DFT results

crystal  symmetry  functional  result
Zr3Pd4As4  Pm  HSE06 hybrid DFT  theoretical band gap 0.00 eV
lithium barium antimonide (Li3BaSb2)  No. 12  r2SCAN+rVV10  electron effective mass 0.49 m_e
AsSc2Si  No. 63  r2SCAN meta-GGA  bulk modulus 95 GPa
intermetallic Sc3CrFe8  No. 160  r2SCAN meta-GGA  plasma frequency 3.15 eV; rms Fermi velocity 2.54 ×10⁵ m/s; resistivity times mean free path 18.6 ×10⁻¹⁶ Ω m²; lowest plasma frequency 3.05 eV; highest plasma frequency 3.19 eV; resistivity times mean free path along best axis 17.0 ×10⁻¹⁶ Ω m²
thallium niobium bromide (Tl2Nb3Br9)  No. 12  r2SCAN+rVV10  bulk modulus 21 GPa
lanthanum platinum telluride (La5PtTe2)  No. 55  r2SCAN+rVV10  electrons per atom (filled shells, La 5d) 2.3; band centre from the Fermi level (filled shells, La 5d) -1.99 eV; electrons per atom (filled shells, La 4f) 0.2; band centre from the Fermi level (filled shells, La 4f) -1.90 eV; electrons per atom (filled shells, Pt 5d) 8.7; band centre from the Fermi level (filled shells, Pt 5d) -3.90 eV
YMgAl  Imma  r2SCAN meta-GGA  plasma frequency 4.07 eV; rms Fermi velocity 4.84 ×10⁵ m/s; resistivity times mean free path 15.3 ×10⁻¹⁶ Ω m²; lowest plasma frequency 3.80 eV; highest plasma frequency 4.54 eV; resistivity times mean free path along best axis 12.7 ×10⁻¹⁶ Ω m²
CN5O2Rb  No. 9  r2SCAN meta-GGA  electron density of states mass 18 m_e; effective density of conduction states at 300 K 2e+21 per cm³; distance to the next conduction band 0.00 eV; hole mass 40 m_e; hole density of states mass 27 m_e; effective density of valence states at 300 K 3.6e+21 per cm³